DFT results

- GaAs [F-43m], under a constant hydrostatic tension of 2 GPa, in tension along [100], other stresses relaxed, stress and strain counted from the hydrostatic state: DFT (r2SCAN) Ga-As bond length (most elongated bond of this type) under a tensile strain of 27.5% 2.671 Å, Ga-As bond length (most elongated bond of this type) under a tensile strain of 30% 2.692 Å, Ga-As bond length (most elongated bond of this type) under a tensile strain of 32.5% 2.713 Å, Ga-As bond length (most elongated bond of this type) under a tensile strain of 35% 2.732 Å, Ga-As bond length (most elongated bond of this type) under a tensile strain of 37.5% 2.745 Å